First-principles data

m-ZrO2, Ca-N pair (Ca_{Zr}–N_{O}), charge-state-specific ground-state geometry by DFT-r2SCAN (remark: not checked against measurements) -> relaxation volume ΔV_rel of the +2 charge state, Fermi energy at the valence band edge 15.1 Å3, relaxation volume of the defect with charge +2, electron chemical potential at the CBM 15.3 Å3
4H-SiC, C-site B complexed with Si-site vanadium, charge-state-specific ground-state geometry by DFT-r2SCAN (remark: not checked against measurements) -> relaxation volume ΔV_rel of the -1 charge state, Fermi energy at the valence band edge 8.3 Å3, relaxation volume of the defect with charge -1, electron chemical potential at the CBM 7.9 Å3, rate of change of the formation energy with equibiaxial tensile strain in (001), charge -1, Fermi level at the top of the valence band -260 meV/%, strain derivative of the defect formation energy for uniaxial stress along [100] (tensile strain positive), charge state -1, EF at the VBM, minimum over defect orientations -109 meV/%, maximum strain derivative of the defect formation energy over orientations, uniaxial tension along [100], charge state -1, Fermi level at the VBM -94 meV/%